Computed values

r2SCAN gives CsCl-type LuHg (Pm-3m) an interband ε2 (0.5 eV) of 19, an interband ε2 (0.75 eV) of 13, an interband ε2 (1 eV) of 11, an interband ε2 (1.25 eV) of 13, an interband ε2 (1.5 eV) of 14 and an interband ε2 (2 eV) of 18.

r2SCAN gives UCuPO (P4/nmm) a sizes of spin moments (with spin-orbit coupling, U) of 1.61 μB.

r2SCAN gives Ga4Au3AgY2 (P-4m2) an elastic constant (C11) of 142 GPa, an elastic constant (C12) of 76.9 GPa, an elastic constant (C13) of 98.1 GPa, an elastic constant (C33) of 144 GPa, an elastic constant (C44) of 36.7 GPa and an elastic constant (C66) of 30.7 GPa.

r2SCAN gives ScGe3 (Cmcm) a mean Bader charge (Sc) of 1.51 e and a mean Bader charge (Ge) of -0.50 e.

r2SCAN predicts that Co4TiSi2 (P42/mnm) has a field gradient Vzz (Ti) of 2.50 ×10²¹ V/m², a field gradient's asymmetry (Ti) of 0.11, a quadrupole coupling size (Ti) of 14.9 MHz, a highest NQR line (Ti) of 3.19 MHz, a field gradient Vzz (Co) of -1.30 ×10²¹ V/m² and a field gradient's asymmetry (Co) of 0.99.

r2SCAN+U gives Na2BaCoV2O8 (P-3) a bulk over shear modulus of 2.33, a longitudinal sound speed of 5.44 km/s, a transverse sound speed of 2.84 km/s, a mean sound speed of 3.18 km/s, a Debye temperature of 400 K and a minimum lattice thermal conductivity of 1.1 W/(m K).

r2SCAN gives Ir2RhZr (P4/mmm) an electrons per atom (filled shells, Zr 4d) of 3.0, a band centre from the Fermi level (filled shells, Zr 4d) of -3.09 eV, an electrons per atom (filled shells, Rh 4d) of 8.2, a band centre from the Fermi level (filled shells, Rh 4d) of -2.72 eV, an electrons per atom (filled shells, Ir 5d) of 7.9 and a band centre from the Fermi level (filled shells, Ir 5d) of -2.93 eV.

r2SCAN+rVV10 predicts that C18H20N4O8 (P-1) has an elastic constant (C24) of -0.8 GPa, an elastic constant (C25) of -0.3 GPa, an elastic constant (C26) of 0.0 GPa, an elastic constant (C34) of 4.5 GPa, an elastic constant (C35) of -0.1 GPa and an elastic constant (C36) of -2.7 GPa.

r2SCAN+rVV10 predicts that ZnMg2Te3 (Cc) has an elastic constant (C11) of 67.9 GPa, an elastic constant (C12) of 32.2 GPa, an elastic constant (C13) of 27.3 GPa, an elastic constant (C22) of 68.0 GPa, an elastic constant (C23) of 28.2 GPa and an elastic constant (C33) of 71.5 GPa.

r2SCAN predicts that Cu4Au4Al3 (I4/mmm) has a mean Bader charge (Cu) of -0.05 e, a mean Bader charge (Au) of -1.38 e and a mean Bader charge (Al) of 1.91 e.

r2SCAN gives Cu5LaSi3 (Cmcm) a nearest neighbours (Cu–Si) of 2.31 Å and a nearest neighbours (La–Si) of 3.18 Å.

r2SCAN gives Co4ZnGe6 (I-42m) an absorption of a small sphere in water (400 to 700 nm) of 8.8 μm²/μm³ and an absorption of a small sphere in water (700 to 1350 nm) of 4.9 μm²/μm³.

r2SCAN+rVV10 gives TaCsBr6 (F-43m) a distance to the next valence band of 0.00 eV.

r2SCAN+rVV10 gives NaAgSnBr6 (P312) a field gradient Vzz (Na) of -0.134 ×10²¹ V/m², a field gradient's asymmetry (Na) of 0.00, a quadrupole coupling size (Na) of 0.338 MHz, a highest NQR line (Na) of 0.169 MHz, a field gradient Vzz (Ag) of 1.43 ×10²¹ V/m² and a field gradient's asymmetry (Ag) of 0.00.

r2SCAN+rVV10 gives CdCaRb2Cl6 (Fm-3m) an electrons per atom (filled shells, Rb 4p) of 6.0, a band centre from the valence band top (filled shells, Rb 4p) of -8.69 eV, an electrons per atom (filled shells, Cd 4d) of 10, a band centre from the valence band top (filled shells, Cd 4d) of -6.29 eV, an electrons per atom (filled shells, Cl 3p) of 5.8 and a band centre from the valence band top (filled shells, Cl 3p) of -1.03 eV.

r2SCAN+rVV10 gives InYbCsSe3 (Cmcm) a magnetisation of 0.007 T and a spin polarisation at Fermi level of -82 %.